Calculated properties

Task: estimate the r²SCAN result for a substitutional tungsten impurity at the molybdenum site (next to 7 Mo, 6 Nb and 1 V) in NbVMo₃ (#15) (1 in 18).
Answer: near-Fermi-level density of states (DOS, window half-width ≈ 0.4 eV) 0.594 states/eV per atom

Q: What does GGA-PBEsol give for Ti5Pd (P2/m)?
A: The near-Fermi-level density of states (DOS, window half-width ≈ 0.4 eV) is 1.448 states/eV per atom, the Hill shear modulus is 35.76 GPa, the modulus of elasticity (Hill average) is 98.47 GPa, the Hill-averaged Poisson ratio is 0.377, the longitudinal wave velocity of the polycrystalline aggregate is 5.492 km/s and the S-wave velocity of the polycrystalline material is 2.442 km/s.